DFT results

NbB2 (niobium diboride) (space group P6/mmm, No. 191), germanium diffusion via vacancies, substituting for Nb, as a complex with a vacant Nb site; RPBE on r2SCAN geometries (remark: not checked against measurements; an upper bound; activation energies built on it missed their lab check); migration energy in the (001) plane: 4.29 eV; upper-bound activation energy for migration in three dimensions: 7.02 eV; energy of the highest solute–vacancy exchange transition state above the lowest-energy solute–vacancy pair: 0.62 eV
ScAl (space group Pm-3m, No. 221), free-standing [110] nanowire (d = 0.45 nm), 4-atom Al2Sc2 repeat unit, axial transport at 300 K; r²SCAN (remark: not checked against measurements; magnetic here, unlike the bulk, perhaps spuriously; functionals differ widely on its moments); ballistic Landauer conductance at μ − EF = -0.2 eV: 0.183 G₀; ballistic Landauer conductance at μ − EF = -0.1 eV: 0.0043 G₀; ballistic Landauer conductance at μ − EF = +0.1 eV: 0.0023 G₀; ballistic Landauer conductance at μ − EF = +0.2 eV: 0.103 G₀
CoCp2 adsorbed on hydroxylated β-Ga2O3(010), with 5.8 terminal OH and 5.8 bridging OH per nm², molecular adsorbate, areal density 0.73 nm⁻²; rev-vdW-DF2//r2SCAN+rVV10 (remark: not checked against measurements); binding energy to the surface (negative if bound): -0.84 eV
Co(CH2CHCH2)(CO)3 adsorbate on Co(0001); detailed balance with unit sticking on rev-vdW-DF2 (remark: this method missed its lab check on binding energies; a ligand is bound by another atom than usual); log10(kd/s⁻¹) for desorption at 200 °C: -9.7; log10(kd/s⁻¹) for desorption at 300 °C: -4.7; log10(kd/s⁻¹) for desorption at 400 °C: -1.2
bixbyite In2O3 (space group Ia-3), Cd on In's site, charge +1, spin 1, on the In site with 6 O at a mean 2.19 Å, about C2 symmetry, nucleus: In with 6 O at 2.12 to 2.29 Å, 2.29 Å from the atom with the most spin, mean of 2 alike; HSE06 (remark: a lower, rearranged state exists); ¹¹⁵In nuclear quadrupole coupling constant: 198 MHz; η: 0.49; atomic spin population (Voronoi partitioning): -0.006 electrons; s contribution to the site's PAW-sphere spin magnetisation: -0.003 electrons; Np↑ − Np↓ in the atom's PAW sphere: -0.004 electrons; d-orbital spin population in the atom's PAW sphere: -0.001 electrons
gas-phase protonolysis Sn(N(CH3)2)4 + CH3OH → Sn(N(CH3)2)3(CH3O) + HN(CH3)2; transition-state theory with Eckart tunneling on r2SCAN-D4//ωB97X-D3(BJ) (remark: the same calculation in ωB97M-V missed its lab check on rates; overstated, as the saddle lies below the reactants); log10 of the high-pressure-limit rate constant (cm³ molecule⁻¹ s⁻¹) at 100 °C: -12.1; log10 of the high-pressure-limit rate constant (cm³ molecule⁻¹ s⁻¹) at 200 °C: -12.5; log10 of the high-pressure-limit rate constant (cm³ molecule⁻¹ s⁻¹) at 300 °C: -12.7; log10 of the high-pressure-limit rate constant (cm³ molecule⁻¹ s⁻¹) at 400 °C: -12.9
corundum (aluminum(III) oxide), F_O-F_O pair, charge -1, spin 1/2, about C1 symmetry, nucleus: F with 2 Al at 1.89 to 1.93 Å and 1 F at 2.06 Å, part of the defect, 1.89 Å from the atom with the most spin; PBEsol on HSE06 geometries (remark: this charge is never the stable one); atomic spin population (Voronoi partitioning): 0.049 electrons
gas-phase oxidative addition of CH3CH2I to MoBr4 to form Mo(C2H5)Br4I; ωB97M-V//ωB97X-D3(BJ) (ωB97X-V for some structures) (remark: spin-contaminated); ratio of the Eckart tunneling-corrected to the uncorrected rate constant at 100 °C (highest TS, singlet pathway): 1.1; ratio of the Eckart tunneling-corrected to the uncorrected rate constant at 200 °C (highest TS, singlet pathway): 1; ratio of the Eckart tunneling-corrected to the uncorrected rate constant at 300 °C (highest TS, singlet pathway): 1; ratio of the Eckart tunneling-corrected to the uncorrected rate constant at 400 °C (highest TS, singlet pathway): 1
amorphous oxide with a metal composition of In:Ga:Zn = 2:1:3, O atom (bonded to 2 In and 1 Ga at 1.87 to 2.12 Å), non-defective cell, melt-quench realization 4; r2SCAN with semicore states (remark: such values missed their lab check; a learned potential made the glass; the sign means little, as η is near 1); ¹⁷O QCC (C_Q): 5.20 MHz
Al substituting for Ni at the coincidence interface of Si-terminated NiSi2(111) with O-terminated α-quartz SiO2(0001), substituting on the most compressed Ni site, one solute atom per 0.88 nm², matched at 7:4 surface cells, rotated by 19.1°, SiO2 strained by 2.4% and 2.4%; r²SCAN (remark: not checked against measurements; an idealized interface, with no sites tried inside the SiO2; the partner has distorted); bulk-to-segregation-site energy difference for the solute, substitutional in bulk NiSi2 as reference (negative = exothermic segregation): 0.20 eV
AlH(CH3)I* → AlH(CH3)* + I* on Al/Cu-terminated θ-CuAl2(101); harmonic transition-state theory on RPBE//rev-vdW-DF2 (remark: the saddle has no imaginary mode on a rigid slab); 200 °C forward rate constant, log10(k/s⁻¹): 12.1; 300 °C forward rate constant, log10(k/s⁻¹): 12.2; 400 °C forward rate constant, log10(k/s⁻¹): 12.3; log10 of the backward rate constant in site⁻¹ s⁻¹ at 300 °C and unit coverages: 10.5; log10 γ at 300 °C, γ = reaction probability per gas-surface collision: 0.0
adsorbate-free Ta(110), surface Ta atom (bonded to 10 Ta, and to Br of the adsorbate; level with the adsorbate-free surface's top heavy atom; one of 3 alike) beside reacted HBr (split into Br (on Ta) and H (on Ta)), 0.81 nm⁻² coverage; PBEsol ΔSCF on r2SCAN+rVV10 geometries (remark: other products may be lower); EB(Ta 4f7/2) (EF = 0, calibrated to one experimental line): 22.02 eV; Ta 4f7/2 binding energy shift relative to the substrate peak: 0.45 eV
a shorted capacitor of wurtzite AlN (0001) between Ti-ended TiN(111) electrodes, 8 cation planes thick, rock-salt TiN strained to fit the film, abrupt single-domain model, with 1/3 N added for each outermost cation at its top interface, polarized toward the top interface, planes counted from the interface that the polarization points away from; r2SCAN+rVV10 (remark: not checked against measurements); average cation charge from Bader analysis in cation layer 1: 2.39 e; average cation charge from Bader analysis in cation layer 2: 2.40 e; average cation charge from Bader analysis in cation layer 3: 2.40 e; average cation charge from Bader analysis in cation layer 4: 2.40 e; average cation charge from Bader analysis in cation layer 5: 2.40 e; average cation charge from Bader analysis in cation layer 6: 2.40 e
diamond-cubic Ge (space group Fd-3m), Bi on Ge's site next to interstitial H, at the measured lattice, charge 0, C3v symmetry, local vibrational mode: the 2nd highest of 2, a bend or wag of H across its bond to Ge, 2-fold degenerate; r²SCAN (remark: the cell may be too small); harmonic frequency shift on replacing the defect's hydrogen with deuterium: -216.4 1/cm; harmonic H/D frequency ratio with the defect's H replaced by D: 1.410
H-occupied O vacancy in amorphous In-Ga oxide with In:Ga = 1:5, site-averaged; DD-PBE0 + transition-state theory with r2SCAN prefactors (remark: a learned potential made the glass; not checked against measurements); log10 of the hop rate (s⁻¹) for the lowest-barrier jump of metal-bound H to form a hydroxyl, charge state +1, 250 °C: 0.7
a free-standing (001) film of 6 cation layers cut from monoclinic (P21/c) ZrO2, 2×1 cell, bare, doped with 1 Mg for Zr and 1 O vacancy per 54 Å² cell, dopants in the middle layers; r2SCAN+rVV10 (remark: not checked against measurements; the doped film is only metastable); average bond-vector distortion on doping, cation layer 1 from the surface, two-face average: 0.14 Å; average bond-vector distortion on doping, cation layer 2 from the surface, two-face average: 0.18 Å; average bond-vector distortion on doping, cation layer 3 from the surface, two-face average: 0.37 Å